Calculated properties

* C-substituted InP (F-43m, 1.56% C occupancy on the In site, 3.1×10²⁰ cm⁻³), periodic array of neutral dopants, at the undoped r2SCAN+rVV10 lattice, site symmetry 3m, no spin-orbit coupling: DFT (r2SCAN) (remark: not checked against measurements; another form is close in energy, and other methods may prefer it) share of the conduction band edge on C 2.8 %, spin splitting of the conduction band edge (minority minus majority) 0.037 eV